## monoclinic Mn4Ir3RhSi4 (#6)
DFT (PBEsol) results
total magnetic moment per atom: 1.17 μB/atom

## rhombohedral ErNbC2 (#166)
LDA (VWN) results
total magnetic moment per atom: 0.69 μB/atom

## CdZn3S2Se2 (P3m1)
PBE+D3 results
mh* (harmonic average over directions): 0.353 mₑ

## orthorhombic PtPdSi2 (#31)
MACE-MPA-0 (machine-learned potential) results
lowest optical phonon frequency at Γ (imaginary shown as negative): 47.49 cm-1

## orthorhombic NiCu7 (#65), at 16 GPa
MACE-MPA-0 (machine-learned potential) results
atomic volume: 10.8 Å³ per atom

## orthorhombic SiTeO4 (#65), with the lattice vectors of GeTeO4
DFT (PBEsol) results
theoretical direct gap Eg,dir: 1.149 eV

## monoclinic ordered Cd0.75Hg0.25Te (#8), (010) in-plane biaxial strain of -1.5%
Stillinger-Weber (force field) results
energy relative to the unstrained structure: 3.557 meV per atom
average of the two in-plane principal stresses (tension taken as positive): -1.114 GPa

## NbPtSe4 (P2/m)
GFN1-xTB (tight binding) results
DOS within ~0.2 eV of EF: 1.084 states/eV per atom

## hexagonal MoPb2 (#180)
r2SCAN meta-GGA results
formation energy per atom: 0.70 eV/atom

## monoclinic ordered Ge0.5Si4.5C2 (#8), (100) biaxial strain, ε∥ = +1.5%, ε⊥ = 0
optB88-vdW results
DOS within ~0.4 eV of EF: 0.070 states/eV per atom

## tetragonal ordered Ga0.5Al0.5N (#115)
GW (G₀W₀@PBE) results
theoretical direct gap Eg,dir: 4.158 eV

## monoclinic Ru3NiSi4 (#6), (100) in-plane biaxial strain of -1.2%
DFT-LDA results
DOS within ~0.2 eV of EF: 0.404 states/eV per atom